Calculated properties

[CCSD(T)//ωB97X-D3(BJ)] gaseous YCl2(OtBu), name: (tert-butoxo)dichloroyttrium (remark: not checked against measurements): VIE = 10.31 eV, adiabatic IE = 9.50 eV, electron affinity at the fixed neutral geometry = 0.95 eV, EA_ad = 1.14 eV, vertical detachment energy (VDE) of the anion = 1.36 eV
[PBE0-D3(BJ)//ωB97X-D3(BJ)] gaseous Co(CO)2(NO)(NMe3), name: dicarbonyl(nitrosyl)(trimethylamine)cobalt (remark: not checked against measurements): VIE = 7.22 eV, adiabatic IE = 6.74 eV, adiabatic electron affinity EA_ad (anion fragments into a weakly bound complex) = 0.71 eV, negative-ion vertical detachment energy (ion made up of loosely held fragments) = 1.68 eV
[ωB97M-V//ωB97X-D3(BJ)] gaseous Fe(CO)4(NMe3), name: tetracarbonyl(trimethylamine)iron (remark: not checked against measurements; the double hybrid and the other functionals disagree): VIE = 7.17 eV, adiabatic IE = 6.31 eV, adiabatic electron affinity EA_ad (anion fragments into a weakly bound complex) = 1.07 eV
[PBE0-D3(BJ)//ωB97X-D3(BJ)] gaseous Ni(Me-amd)2, name: bis(N,N'-dimethylacetamidinato)nickel (remark: not checked against measurements): VIE = 6.39 eV, adiabatic IE = 6.16 eV, EA_ad = 0.25 eV, vertical detachment energy (VDE) of the anion = 0.83 eV
[ωB97M-V//ωB97X-D3(BJ)] gaseous YH(OiPr)2, name: hydridodiisopropoxoyttrium (remark: not checked against measurements): VIE = 8.90 eV, ionization energy (adiabatic, cation rearranged) = 7.17 eV, electron affinity at the fixed neutral geometry = 0.18 eV, EA_ad = 0.46 eV, vertical detachment energy (VDE) of the anion = 0.63 eV
[B2GP-PLYP-D3(BJ)//ωB97X-D3(BJ)] gaseous S(OtBu)2, name: bis(tert-butoxo)sulfur (remark: not checked against measurements): VIE = 7.97 eV, adiabatic IE = 7.36 eV, EA_ad = 0.12 eV, vertical detachment energy (VDE) of the anion = 2.34 eV
[PBE0-D3(BJ)//ωB97X-D3(BJ)] gaseous InMe2(iPr-amd), name: (N,N'-diisopropylacetamidinato)dimethylindium (remark: not checked against measurements): VIE = 7.19 eV, adiabatic IE = 6.87 eV
[B2GP-PLYP-D3(BJ)//ωB97X-D3(BJ)] gaseous Hf(OMe)4(thf), name: tetramethoxo(tetrahydrofuran)hafnium (remark: not checked against measurements): VIE = 9.08 eV, adiabatic IE = 8.01 eV
[r2SCAN-D4//ωB97X-D3(BJ)] gaseous V(NCO)4, name: tetrakis(isocyanato)vanadium (remark: not checked against measurements): VIE = 8.18 eV, adiabatic IE = 7.99 eV, electron affinity at the fixed neutral geometry = 3.09 eV, EA_ad = 3.58 eV, vertical detachment energy (VDE) of the anion = 4.10 eV
[PBE0-D3(BJ)//ωB97X-D3(BJ)] gaseous Fe(CO)3(py), name: tricarbonyl(pyridine)iron (remark: not checked against measurements): VIE = 6.76 eV, electron affinity at the fixed neutral geometry = 0.87 eV, EA_ad = 1.17 eV, vertical detachment energy (VDE) of the anion = 1.31 eV
[B2GP-PLYP-D3(BJ)//ωB97X-D3(BJ)] gaseous PMe2(OiPr), name: isopropoxydimethylphosphine (remark: not checked against measurements): VIE = 8.39 eV, adiabatic IE = 7.45 eV
[ωB97M-V//ωB97X-D3(BJ)] gaseous Sc(OH)(OiPr)2, name: hydroxodiisopropoxoscandium (remark: not checked against measurements): VIE = 9.45 eV, adiabatic IE = 8.73 eV, EA_ad = 0.20 eV, vertical detachment energy (VDE) of the anion = 0.50 eV
[r2SCAN-D4//ωB97X-D3(BJ)] gaseous CoCp(PMe3), name: (cyclopentadienyl)(trimethylphosphine)cobalt (remark: not checked against measurements): VIE = 6.09 eV, adiabatic IE = 5.95 eV
[ωB97M-V//ωB97X-D3(BJ)] gaseous Hf(OMe)4(NMe3), name: tetramethoxo(trimethylamine)hafnium (remark: not checked against measurements): VIE = 9.26 eV, AIE (cation is a loosely bound fragment complex) = 7.76 eV
[B2GP-PLYP-D3(BJ)//ωB97X-D3(BJ)] gaseous SeH(NHtBu), name: (tert-butylamido)hydridoselenium (remark: not checked against measurements): VIE = 8.81 eV, adiabatic electron affinity EA_ad (anion fragments into a weakly bound complex) = 0.35 eV, negative-ion vertical detachment energy (ion made up of loosely held fragments) = 2.55 eV
[r2SCAN-D4//ωB97X-D3(BJ)] gaseous HfCl3(hmds), name: (bis(trimethylsilyl)amido)trichlorohafnium (remark: not checked against measurements): VIE = 8.78 eV, adiabatic IE = 8.41 eV, electron affinity at the fixed neutral geometry = 0.27 eV, EA_ad = 0.91 eV, vertical detachment energy (VDE) of the anion = 1.89 eV
[CCSD(T)//ωB97X-D3(BJ)] gaseous LaCl2(OSiMe3), name: dichloro(trimethylsiloxo)lanthanum (remark: not checked against measurements): VIE = 10.22 eV, adiabatic IE = 9.06 eV, electron affinity at the fixed neutral geometry = 1.10 eV, EA_ad = 1.22 eV, vertical detachment energy (VDE) of the anion = 1.39 eV
[CCSD(T)//ωB97X-D3(BJ)] gaseous SnCl2(NHMe2), name: dichloro(dimethylamine)tin (remark: not checked against measurements): VIE = 9.03 eV, adiabatic IE = 8.53 eV, EA_ad = 0.72 eV, vertical detachment energy (VDE) of the anion = 2.09 eV
[B2GP-PLYP-D3(BJ)//ωB97X-D3(BJ)] gaseous AsH(OiPr)2, name: diisopropoxyarsine (remark: not checked against measurements): VIE = 9.50 eV, adiabatic IE = 8.49 eV, EA_ad = 0.05 eV, vertical detachment energy (VDE) of the anion = 2.01 eV
[r2SCAN-D4//ωB97X-D3(BJ)] gaseous WCl4(OiPr)2, name: tetrachlorodiisopropoxotungsten (remark: not checked against measurements): VIE = 9.53 eV, electron affinity at the fixed neutral geometry = 2.73 eV, EA_ad = 3.03 eV, vertical detachment energy (VDE) of the anion = 3.15 eV
[ωB97M-V//ωB97X-D3(BJ)] gaseous WCl5(OtBu), name: (tert-butoxo)pentachlorotungsten (remark: not checked against measurements): VIE = 10.48 eV
[CCSD(T)//ωB97X-D3(BJ)] gaseous ScCl2(NHtBu), name: (tert-butylamido)dichloroscandium (remark: not checked against measurements): VIE = 9.25 eV, ionization energy (adiabatic, cation rearranged) = 8.32 eV, EA_ad = 1.06 eV, vertical detachment energy (VDE) of the anion = 1.26 eV